First-principles data

We ran DFT-PBEsol on laurite (ruthenium disulfide) and found that its calculated band gap is 0.6 eV. Experiment gives it a band gap of 1.3 eV.
When w-BN (P63mc) is calculated with DFT (LDA), the crystal density is 3.565 g/cm³, the mean NN distance is 1.551 angstrom, the cell length a is 2.527 angstrom, the c-axis lattice parameter is 4.181 angstrom and the mean distance between the boron site and the 4 closest atoms is 1.554 angstrom. Measurements on it find a density of 3.49 g/cm³ (wurtzite, 296 K) and a = 2.55, c = 4.215 Å (wurtzite (B4), X-ray powder diffraction).
When rutile TiO2 (P42/mnm) is calculated with DFT-PBEsol (remark: doubtful), the frequency of the lowest Γ-point optical mode (negative values denote imaginary frequencies) is 66.23 cm^-1.
We ran PET-OMat-S (machine-learned potential) on Hg5S2Se2Te (C222, no. 21) and found that its E_form is -0.1 eV/atom.
When CuMnSe2 (P3m1, no. 156) is calculated with DFT (LDA), the magnetization M is 1.0 Bohr magnetons per atom.
We ran DFT-PBEsol on CsKCdSe2 (P-4m2, no. 115) (lattice parameters set to CsKMgSe2 values) and found that its K_0 is 29 GPa.
When Ti2HfMoC4 (C2/m, no. 12) (-2.4% uniaxial strain parallel to [010]) is calculated with DFT-r2SCAN, the volume per atom is 11 A^3/atom.
When low cristobalite (silica) (+1% uniaxial strain parallel to [001]) is calculated with HSE06@PBE, the calculated band gap is 7.4 eV. In the lab, unstrained SiO2 (amorphous, fused silica) shows a band gap of 8.9 eV.
We ran HSE06@PBE on α-gallium oxide and found that its calculated direct gap E_g,dir is 4.139 eV. As measured, it has a smallest direct gap of 5.3 eV (α (corundum)).
We ran GFN1-xTB (tight binding) on In3PAs2 (Imm2, no. 44) and found that its Hill-averaged shear modulus G_H is 16.54 GPa, its Young's modulus (Voigt–Reuss–Hill average) is 45.28 GPa, its Poisson's ratio ν_H in the Hill approximation is 0.369, its empirical-model Hv is 2.498 GPa, its longitudinal wave velocity of the polycrystalline aggregate is 3.881 km/s and its isotropic aggregate V_S is 1.769 km/s.
We ran DFT (LDA) on MnFeGe2 (P6/mmm) (-0.5% biaxial strain in the (0001) plane) and found that its magnetization M is 0.6 Bohr magnetons per atom.
When SnGe2SiO8 (C2/m, no. 12) is calculated with rigid-ion Morse (force field) (remark: without LO-TO splitting), the highest optical phonon frequency at Γ is 961 cm^-1.
We ran DFT-PBE on GeSi5C6 (P31m, no. 157) (-0.5% biaxial strain parallel to (10-10)) and found that its calculated band gap is 2.4 eV.
When Cs2Tl2BrCl5 (I4mm, no. 107) is calculated with DFT-PBEsol, the frequency of the lowest Γ-point optical mode (negative values denote imaginary frequencies) is -29.15 cm^-1.
We ran DFT-PBE on GeSiO4 (P21) (+1.5% shear strain between [001] and [010]) (remark: doubtful) and found that its direction-averaged hole mass m_h (harmonic mean) is 2.857 m_e.
We ran MACE-MPA-0 (machine-learned potential) on CoMnVS4 (Imma) and found that its K_0 is 72 GPa.
We ran DFT-PBE on Ru2CoNi (P4/mmm, no. 123) and found that its DOS within ~0.2 eV of E_F is 1.507 states/eV per atom, its near-E_F spin polarization is -32.11 % and its largest atomic spin magnetic moment is 1.605 μ_B.
When PbAl2O4 (Cc) (on the lattice of PbGa2O4) is calculated with DFT-PBE, the calculated direct gap E_g,dir is 4.028 eV.
When rutile SnO2 (P42/mnm) is calculated with DFT-PBE, the K_0 is 171 GPa. As measured, it has a bulk modulus of 205 GPa.
We ran SevenNet-0 (machine-learned potential) on titanium orthosilicate (Cmmm, no. 65) and found that its K_0 is 240 GPa.
When a sheet of LiGaCl4 is calculated with DFT-r2SCAN, the E_vac − E_VBM is 8.2 eV.
We ran DFT-PBEsol on MgTiCo6C2 (P4/mmm, no. 123) and found that its E_form is -0.2 eV/atom.
We ran DFT-PBEsol on TiTaC2 (C2/m, no. 12) (+0.75% uniaxial strain parallel to [001]) and found that its volume per atom is 11 A^3/atom.
When ZrMo2ReS8 (P3m1, no. 156) is calculated with DFT-PBE (remark: doubtful), the DOS within ~0.4 eV of E_F is 0.282 states/eV per atom.